At the DFT-PBEsol level, orthorhombic Cs$_{3}$PO$_{2}$S$_{2}$ in Imm2 (remark: without LO-TO splitting) shows a highest Γ-point phonon frequency of 1045 cm⁻¹. According to DFT-PBEsol, tetragonal Hf$_{3}$TaPd$_{2}$ in P4mm (remark: without LO-TO splitting) has a highest Γ-point phonon frequency of 177 cm⁻¹. According to DFT-PBEsol, trigonal InAlN$_{2}$ in P3m1 (ε_[0001] = +1%, uniaxial) (remark: without LO-TO splitting) has a highest Γ-point phonon frequency of 697 cm⁻¹. At the DFT-PBEsol level, cubic MgYZnGa in F-43m (remark: without LO-TO splitting) shows a highest Γ-point phonon frequency of 217 cm⁻¹.